Simulation summary

According to PET-OMat-S (machine-learned potential), the Ni-Pt-Fe compound NiPt₅Fe₂ (I4/mmm, tetragonal) has a Hill-averaged shear modulus GH of 92.90 GPa, an E_Hill of 232.8 GPa, a highest Gamma-point phonon wavenumber of the calculated cell of 216.1 1/cm, a mixing energy relative to Ni₃Fe and Pt₃Fe in the Pm3̄m structure of -16.60 meV/atom, a Poisson's ratio (Hill) of 0.253 and a longitudinal sound speed in the polycrystalline material of 4.114 km/s.